According to transition-state theory on r2SCAN+rVV10, the reaction AsH2C(CH3)3(g) → AsHC(CH3)3* + H* (dissociative adsorption) at the two atoms of the upper terrace's last dimer (bare Si and bare Si) on otherwise H-covered Si(001)-(2×1) with SB steps (rebonded) (4.73 nm² surface cell) (remark: this method missed its lab check on barriers) has a log10 of the rate constant of crossing the barrier in s⁻¹ (from the adsorbed state, 400 °C) of 9.7, a log10 of the rate constant of crossing the barrier in s⁻¹ (from the adsorbed state, 600 °C) of 10.5, a log10 of the rate constant of crossing the barrier in s⁻¹ (from the adsorbed state, 800 °C) of 10.9 and a log10 of the rate constant of crossing the barrier in s⁻¹ (from the adsorbed state, 1000 °C) of 11.3.

At the transition-state theory on ωB97M-V//r2SCAN+rVV10 level, the reaction O-Sn(NMe2)3* + H2O → O-Sn(NMe2)2(OH)* + HNMe2 (co-reactant's ligand exchange; following O-H* + Sn(NMe2)4 → O-Sn(NMe2)3* + HNMe2; the grafted Sn is bonded to one O of the surface) on SiO2(101) surface (α-cristobalite) bearing 4.9 OH/nm² as single silanols (1.63 nm² surface cell) (remark: r2SCAN+rVV10 missed its lab check on barriers; a barrierless path may exist; a lower path may exist; the products lie above the transition state) shows a log10 of the rate constant of crossing the barrier in s⁻¹ (from the adsorbed state, 400 °C) of 9.7.